Relaxed structures from a DFT study of a Ga vacancy near the interface of HfO2 on GaN(0001)

They can include metastable forms and reference structures, such as a clean host or a free molecule. Learned potentials proposed many of the starting structures, and made any amorphous part.

A periodic cell (Ga74H4Hf36N75O73, charge -3), relaxed in HSE06:
262
Lattice="11.4785 0 0 -0.4415 11.47 0 0.3635 -0.1144 23.3649" pbc="T T T"
N 6.717 0.409 0.091
N 8.941 2.582 0.077
N 5.782 3.349 0.075
N 2.567 3.963 0.098
N 4.894 6.366 0.095
N 1.83 7.014 0.139
N 10.242 7.862 0.101
N 0.986 10.239 0.118
N 0.565 1.57 0.184
N 10.968 4.71 0.15
N 6.993 8.622 0.205
N 4.163 9.332 0.201
N 3.658 0.964 0.35
N 8.003 5.622 0.271
N 9.323 10.912 0.337
Ga 4.373 4.548 0.718
Ga 0.546 8.418 0.722
Ga 8.81 9.065 0.745
Ga 8.478 0.827 0.806
Ga 10.726 2.893 0.826
Ga 7.544 3.772 0.79
Ga 1.258 5.245 0.804
Ga 9.828 6.098 0.838
Ga 2.789 10.58 0.772
Ga 5.382 1.604 0.882
Ga 2.239 2.188 0.897
Ga 6.625 6.847 0.948
Ga 3.555 7.592 0.889
Ga 5.832 10.061 0.853
Ga -0.341 11.37 0.999
N 4.438 4.557 2.703
N 1.349 5.301 2.75
N 0.504 8.376 2.703
N 8.87 9.12 2.73
N 2.721 10.652 2.748
N 8.46 0.747 2.763
N 5.368 1.523 2.805
N 2.26 2.241 2.823
N 10.67 2.985 2.785
N 7.567 3.798 2.754
N 9.766 6.086 2.775
N 6.655 6.84 2.842
N 3.569 7.603 2.802
N 5.817 9.959 2.795
N -0.384 11.401 2.887
Ga 6.701 0.253 3.445
Ga 3.595 0.96 3.424
Ga 8.897 2.521 3.429
Ga 5.785 3.32 3.406
Ga 2.688 4.046 3.416
Ga 11.08 4.789 3.428
Ga 8.011 5.575 3.445
Ga 4.875 6.318 3.44
Ga 1.788 7.088 3.428
Ga 10.218 7.877 3.405
Ga 7.119 8.648 3.434
Ga 4.043 9.399 3.42
Ga 0.974 10.119 3.445
Ga 9.304 10.894 3.435
Ga 0.498 1.734 3.482
N 2.702 4.047 5.349
N 10.199 7.865 5.344
N 4.029 9.393 5.349
N 6.692 0.22 5.377
N 3.591 0.974 5.362
N 0.49 1.748 5.41
N 8.891 2.51 5.38
N 5.795 3.29 5.351
N 11.074 4.805 5.362
N 7.995 5.575 5.383
N 4.896 6.327 5.359
N 1.798 7.095 5.354
N 7.112 8.63 5.377
N 0.948 10.145 5.371
N 9.318 10.907 5.377
Ga 8.454 0.718 6.029
Ga 5.359 1.493 5.983
Ga 2.27 2.267 6.009
Ga 7.563 3.789 6.008
Ga 4.456 4.561 6.006
Ga 9.774 6.092 6.022
Ga 6.646 6.849 6.033
Ga 8.886 9.121 6.046
Ga 5.777 9.894 6.026
Ga 2.707 10.649 6.016
Ga 11.098 11.411 6.025
Ga 10.659 3.042 6.057
Ga 1.371 5.334 6.085
Ga 3.551 7.605 6.073
Ga 0.493 8.351 6.099
N 5.373 1.48 7.919
N 2.291 2.225 7.944
N 4.479 4.545 7.943
N 1.337 5.164 7.94
N 3.697 7.644 7.924
N 0.349 8.475 7.946
N 11.521 0.003 7.966
N 8.45 0.707 7.976
N 10.628 3.025 8.017
N 7.564 3.775 7.957
N 9.757 6.085 7.976
N 6.675 6.836 7.983
N 8.83 9.143 7.99
N 5.78 9.923 7.963
N 2.701 10.658 7.956
Ga 3.607 0.962 8.541
Ga 5.78 3.263 8.54
Ga 2.689 4.061 8.539
Ga 6.676 0.199 8.584
Ga 0.523 1.757 8.582
Ga 8.877 2.485 8.579
Ga 11.126 4.863 8.616
Ga 7.999 5.581 8.577
Ga 4.839 6.361 8.587
Ga 10.213 7.879 8.627
Ga 7.079 8.641 8.618
Ga 3.997 9.339 8.587
Ga 0.915 10.122 8.56
Ga 9.351 10.899 8.623
N 6.683 0.184 10.537
N 3.637 0.981 10.476
N 5.79 3.236 10.476
N 2.747 4.021 10.5
N 7.951 5.571 10.534
N 0.913 10.181 10.518
N 0.554 1.756 10.573
N 8.874 2.467 10.562
N 4.831 6.344 10.588
N 10.144 7.872 10.607
N 7.077 8.66 10.581
N 3.993 9.384 10.574
N 9.364 10.921 10.6
N 11.074 4.839 10.65
Ga 10.662 3.021 11.049
Ga 7.529 3.771 11.035
Ga 8.431 0.652 11.142
Ga 2.363 2.251 11.109
Ga 4.498 4.518 11.128
Ga 1.436 5.25 11.144
Ga 6.627 6.877 11.118
Ga 2.679 10.691 11.081
Ga 11.567 -0.031 11.245
Ga 5.384 1.47 11.17
Ga 3.502 7.635 11.22
Ga 0.415 8.442 11.155
Ga 9.686 6.11 11.271
N 1.695 7.082 11.348
Ga 8.843 9.142 11.32
Ga 5.739 9.915 11.251
O 10.614 2.806 12.919
O 7.517 3.671 12.912
H 8.789 9.262 12.879
O 2.517 10.997 12.882
O 5.397 1.245 12.984
O 2.536 2.315 13.022
O 4.824 4.233 12.968
O 2.079 5.105 13.031
O 6.421 6.892 12.982
O 0.335 0.113 13.127
O 8.331 0.621 13.076
O 9.228 6.226 13.056
O 0.515 8.72 13.081
O 5.689 9.934 13.131
O 3.454 7.95 13.191
Hf 1.577 7.052 13.696
Hf 8.834 2.481 13.868
Hf 0.729 1.944 13.958
Hf 6.463 5.104 14.064
Hf 3.908 0.822 14.158
Hf 5.191 8.037 14.202
Hf 1.228 10.189 14.332
Hf 3.379 4.378 14.378
O 4.738 6.051 14.64
Hf 6.872 11.107 14.564
O 11.451 6.014 14.652
O 8.994 4.118 15.022
Hf 9.451 6.216 14.974
O 6.845 9.051 15.003
O 1.868 0.83 15.172
O 1.505 3.4 15.241
O 3.085 10.493 15.208
O 10.461 1.866 15.364
O 2.409 5.965 15.385
O 1.454 8.288 15.447
O 7.739 1.741 15.472
O 4.007 2.512 15.475
O 7.446 6.298 15.55
O 5.593 0.385 15.555
O 6.026 4.105 15.768
O 11.314 10.196 15.787
O 8.541 10.79 15.882
O 4.322 8.42 16.134
O 9.694 7.975 16.206
Hf 0.709 4.998 16.279
Hf 10.731 0.221 16.666
Hf 6.025 2.241 16.662
Hf 7.87 8.935 16.673
O 9.968 5.291 16.836
Hf 9.389 3.175 16.863
Hf 2.982 7.173 16.938
Hf 4.205 10.422 16.871
Hf 2.529 2.249 17.022
Hf 0.019 8.612 17.1
O 6.238 10.165 17.195
O 2.463 4.389 17.319
O 4.682 5.904 17.305
Hf 6.704 5.484 17.393
O 0.696 6.617 17.507
O 0.85 1.249 17.554
O 7.559 3.471 17.552
O 11.382 3.675 17.62
O 3.55 0.548 17.73
O 2.065 8.924 17.841
O 6.971 7.521 17.883
O 9.818 1.481 18.028
O 4.438 2.858 18.107
O 10.641 10.21 18.173
O 6.127 0.941 18.338
O 8.211 9.613 18.692
Hf 3.839 4.783 18.772
Hf 10.391 5.628 18.838
O 8.418 5.786 18.826
O 4.412 9.891 18.881
O 3.057 6.744 19.028
O 10.361 7.646 19.145
Hf 11.534 2.295 19.186
O 5.878 4.877 19.238
Hf 6.385 10.586 19.196
O 2.12 2.801 19.312
Hf 4.381 1.199 19.587
O 10.091 3.746 19.659
Hf 7.954 7.601 19.698
Hf 2.855 8.91 19.698
Hf 9.666 10.5 19.946
O 11.427 0.579 20.291
O 6.448 8.916 20.432
O 2.317 10.646 20.419
O 8.379 0.201 20.451
O 5.739 0.106 20.748
O 5.579 2.54 20.685
O 1.355 5.129 20.786
O 1.342 7.885 20.84
O 3.907 4.728 20.935
O 9.039 8.772 21.012
Hf 6.166 4.446 21.141
O 10.071 5.909 21.086
O 4.008 7.907 21.111
O 6.916 6.474 21.171
O 2.96 1.481 21.281
O 11.688 2.853 21.295
O 7.943 3.449 21.283
Hf 10.83 7.842 21.306
O 11.155 9.881 21.253
Hf 2.153 3.35 21.411
Hf 2.63 6.448 21.447
Hf 7.114 1.378 21.526
Hf 1.443 -0.054 21.625
Hf 10.013 3.942 21.688
Hf 5.788 8.021 22.058
H 8.266 5.743 22.647
H 3.98 0.953 22.698
H 9.787 10.789 22.693

A periodic cell (Ga74H4Hf36N75O73, charge +1, net moment 2 μB), relaxed in HSE06:
262
Lattice="11.4785 0 0 -0.4415 11.47 0 0.3635 -0.1144 23.3649" pbc="T T T"
N 6.707 0.444 0.083
N 8.904 2.616 0.054
N 5.751 3.442 0.062
N 2.538 4.031 0.125
N 10.925 4.742 0.13
N 10.242 7.879 0.097
N 0.97 10.28 0.121
N 0.562 1.649 0.151
N 4.835 6.433 0.168
N 1.816 7.054 0.242
N 6.991 8.653 0.222
N 4.137 9.367 0.224
N 3.63 1.027 0.328
N 7.978 5.668 0.29
N 9.312 10.95 0.32
Ga 0.522 8.462 0.748
Ga 8.816 9.094 0.735
Ga 8.468 0.865 0.808
Ga 5.367 1.668 0.839
Ga 10.681 2.942 0.81
Ga 7.528 3.817 0.782
Ga 4.342 4.606 0.755
Ga 1.203 5.275 0.844
Ga 2.768 10.637 0.767
Ga 2.218 2.249 0.919
Ga 9.801 6.122 0.851
Ga 5.826 10.107 0.857
Ga 6.614 6.879 0.982
Ga 3.523 7.65 0.981
Ga -0.355 11.436 0.967
N 0.468 8.416 2.728
N 8.846 9.151 2.729
N 2.69 10.703 2.747
N 8.436 0.778 2.759
N 5.342 1.563 2.776
N 2.232 2.293 2.848
N 10.636 3.026 2.792
N 7.533 3.832 2.753
N 4.393 4.594 2.75
N 1.303 5.327 2.791
N 9.739 6.11 2.805
N 5.796 9.996 2.798
N 6.621 6.873 2.876
N 3.527 7.648 2.89
N 11.069 11.442 2.865
Ga 6.674 0.299 3.428
Ga 3.575 1.01 3.412
Ga 8.86 2.553 3.416
Ga 5.757 3.349 3.402
Ga 1.718 7.111 3.437
Ga 10.182 7.912 3.412
Ga 7.098 8.683 3.435
Ga 4.02 9.47 3.404
Ga 0.94 10.163 3.437
Ga 9.281 10.925 3.42
Ga 0.462 1.765 3.47
Ga 2.641 4.092 3.465
Ga 11.046 4.815 3.471
Ga 7.976 5.598 3.453
Ga 4.849 6.347 3.458
N 4.001 9.452 5.346
N 6.658 0.252 5.369
N 3.562 1.014 5.36
N 0.452 1.762 5.406
N 8.841 2.533 5.374
N 5.755 3.317 5.355
N 2.636 4.098 5.436
N 11.055 4.83 5.445
N 7.939 5.596 5.403
N 4.84 6.364 5.411
N 1.722 7.101 5.392
N 10.159 7.893 5.359
N 7.077 8.648 5.394
N 0.911 10.165 5.377
N 9.282 10.925 5.373
Ga 3.486 7.672 5.857
Ga 8.423 0.737 6.015
Ga 5.331 1.521 5.984
Ga 2.223 2.278 5.996
Ga 10.604 3.031 6.029
Ga 7.519 3.803 6.02
Ga 4.427 4.569 6.015
Ga 9.713 6.127 6.011
Ga 6.604 6.875 6.043
Ga 5.762 9.935 6
Ga 2.659 10.699 5.997
Ga 11.054 11.429 6.018
Ga 0.433 8.391 6.117
Ga 8.85 9.147 6.051
Ga 1.323 5.374 6.2
N 3.392 7.944 7.79
N 5.351 1.471 7.93
N 2.232 2.226 7.941
N 2.641 10.721 7.941
N 11.482 -0.01 7.966
N 8.422 0.697 7.97
N 10.565 2.982 7.985
N 7.521 3.778 7.984
N 4.466 4.478 7.955
N 9.672 6.113 7.962
N 6.568 6.847 8.02
N 0.34 8.449 7.989
N 8.8 9.136 8.008
N 5.76 9.924 7.953
N 1.269 5.165 8.209
Ga 3.573 0.996 8.536
Ga 6.671 0.21 8.591
Ga 0.467 1.74 8.584
Ga 8.824 2.464 8.594
Ga 5.767 3.218 8.602
Ga 2.724 3.962 8.563
Ga 10.904 4.782 8.557
Ga 7.946 5.582 8.597
Ga 10.178 7.878 8.648
Ga 7.055 8.652 8.642
Ga 4.008 9.586 8.617
Ga 0.875 10.131 8.563
Ga 9.317 10.9 8.64
N 3.263 7.059 8.678
Ga 4.961 6.112 8.794
Ga 1.339 5.423 10.289
N 6.672 0.186 10.541
N 3.613 0.984 10.454
N 0.911 10.175 10.527
N 0.515 1.766 10.558
N 8.848 2.466 10.568
N 5.729 3.258 10.551
N 2.72 4.09 10.574
N 10.981 4.869 10.584
N 7.932 5.562 10.551
N 7.074 8.672 10.59
N 3.986 9.383 10.556
N 9.353 10.922 10.623
N 4.894 6.258 10.721
N 10.145 7.84 10.662
Ga 2.322 2.264 11.08
Ga 10.641 3.043 11.057
Ga 7.497 3.754 11.065
Ga 2.666 10.709 11.106
Ga 8.416 0.657 11.187
Ga 5.358 1.464 11.165
Ga 6.668 6.89 11.151
Ga 3.589 7.603 11.163
Ga 0.37 8.486 11.185
Ga 11.555 -0.014 11.265
Ga 9.633 6.084 11.342
O 1.697 7.006 11.276
Ga 8.834 9.157 11.346
Ga 5.749 9.933 11.28
Ga 4.454 4.484 11.402
O 2.534 2.037 12.912
O 10.583 2.81 12.916
O 7.5 3.641 12.932
H 8.814 9.226 12.907
O 2.637 10.86 12.921
O 5.409 1.291 12.97
O 6.499 6.954 12.98
O 0.602 8.706 13.046
O 0.392 0.087 13.137
O 8.332 0.606 13.125
O 3.501 7.728 13.075
O 5.706 9.941 13.145
O 9.063 6.094 13.159
O 4.703 4.41 13.256
Hf 1.628 7.138 13.806
Hf 0.769 2.031 13.921
Hf 8.837 2.456 13.912
Hf 3.935 0.87 14.112
Hf 6.82 5.259 14.07
Hf 5.233 8.107 14.185
Hf 1.223 10.26 14.329
O 0.091 5.974 14.486
O 1.598 3.675 14.689
Hf 6.977 11.042 14.674
O 5.193 6.237 14.88
O 6.926 8.968 14.982
O 8.912 4.134 15.055
Hf 9.617 6.174 15.058
Hf 4.042 4.505 15.207
O 1.813 0.989 15.283
O 10.452 1.837 15.342
O 2.607 6.011 15.262
O 3.01 10.627 15.296
O 1.539 8.314 15.38
O 5.671 0.324 15.546
O 7.817 1.696 15.576
O 4.127 2.382 15.622
O 6.059 4.078 15.72
O 7.667 6.341 15.72
O -0.091 10.164 15.832
O 8.611 10.66 15.927
Hf 0.864 4.828 16.139
O 4.299 8.459 16.08
O 9.803 7.887 16.287
Hf 10.754 0.174 16.653
Hf 6.1 2.138 16.73
Hf 7.859 8.726 16.701
O 10.23 5.149 16.798
Hf 9.448 3.123 16.893
Hf 4.255 10.394 16.862
O 2.64 4.151 17.002
Hf 2.977 7.181 16.953
Hf 2.524 2 17.084
O 4.564 5.623 17.141
O 6.31 10.097 17.141
Hf 0.085 8.603 17.198
O 0.176 3.314 17.276
O 0.884 6.543 17.295
Hf 6.673 5.446 17.415
O 7.58 3.495 17.568
O 3.581 0.433 17.837
O 0.931 0.972 17.752
O 2.098 8.893 17.864
O 9.849 1.449 18.02
O 6.751 7.468 17.958
O 4.443 2.732 18.217
O 10.599 10.172 18.165
O 6.19 0.848 18.329
O 8.52 5.957 18.666
O 8.217 9.446 18.693
Hf 3.747 4.617 18.799
Hf 10.462 5.759 18.765
O 3.11 6.652 18.946
O 4.479 9.809 18.862
Hf 11.571 2.257 19.137
O 10.882 7.696 19.091
O 5.81 4.874 19.226
Hf 6.44 10.497 19.165
O 2.043 3.117 19.29
O 10.194 3.819 19.392
Hf 4.431 1.05 19.676
Hf 2.915 8.843 19.73
Hf 7.789 7.546 19.791
Hf 9.708 10.419 19.934
O 11.444 0.547 20.305
O 8.435 0.112 20.411
O 6.454 8.921 20.53
O 2.462 10.619 20.471
O 5.635 2.436 20.719
O 5.825 0.011 20.758
O 10.069 5.92 20.945
O 9.132 8.606 20.893
O 3.896 4.639 20.957
O 1.343 5.207 21.005
O 1.498 7.885 20.956
O 2.901 1.523 21.14
Hf 6.134 4.355 21.149
O 4.078 7.816 21.071
O 11.6 2.864 21.213
O 7.983 3.436 21.195
O 6.85 6.408 21.231
O 11.202 9.825 21.231
Hf 10.956 7.787 21.301
Hf 7.203 1.301 21.494
Hf 2.072 3.373 21.474
Hf 1.477 -0.098 21.587
Hf 9.999 3.973 21.573
Hf 2.727 6.414 21.626
Hf 5.751 8.033 22.158
H 3.948 1.019 22.68
H 8.226 5.783 22.666
H 9.76 10.856 22.675
